[GGA-PBEsol] monoclinic ruthenium aluminum gallium boride (Ru₆Al₂GaB₆) (C2/m, monoclinic): ⟨d⟩ from the Ru site to its 6 NNs = 2.249 Å
[r²SCAN] TiRuO4 (C2/m): ⟨d⟩ from the Ru site to its 6 NNs = 1.988 Å
[r²SCAN] monoclinic Zr₂Ta₂NbRu intermetallic (C2/m, monoclinic): ⟨d⟩ from the Ru site to its 6 NNs = 2.676 Å
[r²SCAN] monoclinic Ru₂Ba₄SO₇ (C2/m, monoclinic): ⟨d⟩ from the Ru site to its 6 NNs = 2.070 Å
[r²SCAN] monoclinic ruthenium zirconium nitride (RuZr₅N₅) (C2/m, monoclinic): ⟨d⟩ from the Ru site to its 6 NNs = 2.288 Å
[r2SCAN+rVV10] monoclinic RuTeCl (C2/m, monoclinic): ⟨d⟩ from the Ru site to its 6 NNs = 2.551 Å
[r²SCAN] monoclinic hafnium titanium ruthenium oxide (Hf₂TiRuO₈) (C2/m, monoclinic): ⟨d⟩ from the Ru site to its 6 NNs = 2.016 Å